Computed values

## HfNb2Mo [P4/mmm]
PBEsol results
density of states within about 0.2 eV of the Fermi energy: 1.197 states/eV per atom
mean magnitude of the group velocity on the Fermi surface: 4.267 10⁵ m/s
VRH shear modulus G: 52.14 GPa
VRH Young's modulus: 141.9 GPa
elastic tensor component C11: 292.0 GPa
elastic tensor component C12: 114.2 GPa

## LiBa2NbO6 [No. 225]
SOGGA results
remark: doubtful: a missing or small moment may come from starting with too little spin, or none
density of states within about 0.2 eV of the Fermi energy: 1.197 states/eV per atom

## C49 titanium disilicide, uniaxial strain ε = +3% along [001]
PBEsol results
density of states within about 0.2 eV of the Fermi energy: 0.270 states/eV per atom
strain energy Es: 10.15 meV/atom
axial stress under uniaxial loading (tensile positive): 7.668 GPa

## Pt3Ag2 [P-3m1]
AM05 results
density of states within about 0.2 eV of the Fermi energy: 0.850 states/eV per atom

## Ga3NSb2 [I-4m2], on the lattice of In3NSb2
PBEsol results
density of states within about 0.2 eV of the Fermi energy: 0.399 states/eV per atom

## SrRu2As2 [No. 139]
LDA results
density of states within about 0.2 eV of the Fermi energy: 0.323 states/eV per atom

## L12 MnNi3 [Pm-3m]
HISS results
remark: doubtful: the run may have ended in a false, metastable or unconverged electronic or spin state
density of states within about 0.2 eV of the Fermi energy: 0.286 states/eV per atom
electron spin polarization in an energy window around EF: -25.33 %

## In3AlSb2As2 [No. 160], -2.4% (0001) biaxial strain
r2SCAN results
density of states within about 0.2 eV of the Fermi energy: 0.026 states/eV per atom
strain energy Es: 12.15 meV/atom
average in-plane normal stress (+ tensile, − compressive): -2.772 GPa